Computed values

| Crystal | Space group | Method | Remark | Mixing energy relative to K6AsBi and Rb6AsBi in the P-6m2 structure [meV per atom] |
|---|---|---|---|---|
| AsBiK5Rb | P-6m2, #187 | optB88-vdW | doubtful: it includes the strain energy of another functional's geometry | 17.6 |